Simulation summary

transition-state theory on r2SCAN+rVV10 run on bare TiN(100), reaction [C8H18O3P]* + Mo(CO)6 → [C8H18O3P]Mo(CO)5* + CO at a full inhibitor layer of octylphosphonic acid (bound by OctPO3H2 → PC8H18O3* + ½ H2; 5.0 per nm²), 1.78 nm² cell, gas at 10 Pa (remark: not checked against measurements; from a constrained structure, not a true saddle; with estimated vibrations) finished: Arrhenius activation energy of the reaction from the adsorbed state (250 °C) = 3.75 eV, log10 of the prefactor of the reaction from the adsorbed state in s⁻¹ (250 °C) = 10.6, log10 of the rate constant of the reaction from the adsorbed state in s⁻¹ (250 °C) = -25.5, log10 of the reaction probability per collision (250 °C) = -37.7
transition-state theory on ωB97M-V//r2SCAN+rVV10 run on amorphous HfO2 with 6.7 OH per nm², reaction O-H* + HfCl4 → O-HfCl3* + HCl at a full inhibitor layer of 1,3-dimethylimidazol-2-ylidene (bound by IMe + H* → C5H9N2*; 0.8 per nm²), 1.19 nm² cell, gas at 10 Pa (remark: not checked against measurements; from a constrained structure, not a true saddle; one patch of a glass that a learned potential made; the products lie above the transition state; with estimated vibrations) finished: Arrhenius activation energy of the reaction from the adsorbed state (250 °C) = 1.62 eV, log10 of the rate constant of the reaction from the adsorbed state in s⁻¹ (250 °C) = -2.5, log10 of the reaction probability per collision (250 °C) = 0.0
transition-state theory on r2SCAN+rVV10 run on β-Si3N4(0001) with 6.0 OH and 6.0 NH per nm², carrying the product of O-H* + Mo(NMe2)4 → O-Mo(NMe2)3* + HNMe2, reaction Mo(NMe2)3* + H2 → MoH(NMe2)2* + HNMe2, 1.50 nm² cell, gas at 10 Pa (remark: not checked against measurements; a bond of the adsorbed molecule is much longer than in the gas; the precursor's own reaction is doubtful; the slab has a lower form) finished: Arrhenius activation energy of the reaction from the adsorbed state (250 °C) = 1.07 eV, log10 of the prefactor of the reaction from the adsorbed state in s⁻¹ (250 °C) = 13.5, log10 of the rate constant of the reaction from the adsorbed state in s⁻¹ (250 °C) = 3.2
transition-state theory on optB88-vdW//r2SCAN+rVV10 run on bare W(110), reaction [C6H5O3P]H* + MoCl5 → [C6H5O3P]MoCl4* + HCl at a full inhibitor layer of phenylphosphonic acid (bound by PhPO3H2 → PC6H6O3* + ½ H2; 2.0 per nm²), 1.48 nm² cell, gas at 10 Pa (remark: not checked against measurements; the adsorbed precursor is ionized, so this holds only at about one per cell; with estimated vibrations) finished: Arrhenius activation energy of the reaction from the adsorbed state (400 °C) = 0.59 eV, log10 of the rate constant of the reaction from the adsorbed state in s⁻¹ (400 °C) = 7.0
transition-state theory on ωB97M-V//r2SCAN+rVV10 run on dimerized Si(100)-(2×1) slab bearing one NH₂ per dimer along one side of the row and one H per dimer along the other, reaction [C4H9S]* + HfCl4 → Cl* + [C4H9S]HfCl3 at a full inhibitor layer of butanethiol (bound by BuSH + NH2* → C4H9S* + NH3; 3.4 per nm²), less one molecule per cell,, 1.18 nm² cell, gas at 10 Pa (remark: not checked against measurements; an unconfirmed saddle; with estimated vibrations) finished: Arrhenius activation energy of the reaction from the adsorbed state (250 °C) = 1.49 eV, log10 of the rate constant of the reaction from the adsorbed state in s⁻¹ (250 °C) = -1.3, log10 of the reverse rate constant in s⁻¹ (250 °C) = 6.2, log10 of the reaction probability per collision (250 °C) = -5.2
transition-state theory on r2SCAN+rVV10 run on clean Ru(0001) surface, reaction CoCp2 → C10H9Co* + H* (by C-H scission; CoCp2 = bis(cyclopentadienyl)cobalt) at a full inhibitor layer of bis(dimethylamino)dimethylsilane (bound by SiMe2(NMe2)2 → SiC6H17N2* + ½ H2; 1.9 per nm²), 1.57 nm² cell, gas at 10 Pa (remark: not checked against measurements; the inhibitors move aside, over an unknown barrier; with estimated vibrations) finished: Arrhenius activation energy of the reaction from the adsorbed state (250 °C) = 0.82 eV, log10 of the prefactor of the reaction from the adsorbed state in s⁻¹ (250 °C) = 11.7, log10 of the rate constant of the reaction from the adsorbed state in s⁻¹ (250 °C) = 3.8, log10 of the reverse rate constant in s⁻¹ (250 °C) = 5.0, log10 of the reaction probability per collision (250 °C) = -6.6
transition-state theory on optB88-vdW//r2SCAN+rVV10 run on amorphous Al₂O₃ with 7.2 OH nm⁻² after the reaction O-H* + MoO₂Br₂ → O-MoO₂Br* + HBr, reaction MoO2Br* + H2 → MoHO2* + HBr, 1.11 nm² cell, gas at 10 Pa (remark: not checked against measurements; one patch of a glass that a learned potential made; the slab has a lower form) finished: Arrhenius activation energy of the reaction from the adsorbed state (250 °C) = 1.64 eV, log10 of the rate constant of the reaction from the adsorbed state in s⁻¹ (250 °C) = -5.1, log10 of the reverse rate constant in s⁻¹ (250 °C) = 7.5, Arrhenius activation energy of desorption of the gaseous product (250 °C) = 0.29 eV, log10 of the rate constant of desorption of the gaseous product in s⁻¹ (250 °C) = 11.4, log10 of the reaction probability per collision (250 °C) = -17.9
transition-state theory on optB88-vdW//r2SCAN+rVV10 run on bare TaN(100) (cubic, distorted), reaction EtOH → OEt* + H* (by O-H scission, on the surface's metal atoms; EtOH = ethanol), 1.54 nm² cell, gas at 10 Pa (remark: r2SCAN+rVV10 missed its lab check on sticking probabilities; a structure isn't fully relaxed; its electronic state is in doubt; the ideal slab's distortion is peculiar to this cell) finished: Arrhenius activation energy of the reaction from the adsorbed state (250 °C) = 0.56 eV, log10 of the rate constant of the reaction from the adsorbed state in s⁻¹ (250 °C) = 7.5, log10 of the reverse rate constant in s⁻¹ (250 °C) = -5.2, log10 of the reaction probability per collision (250 °C) = 0.0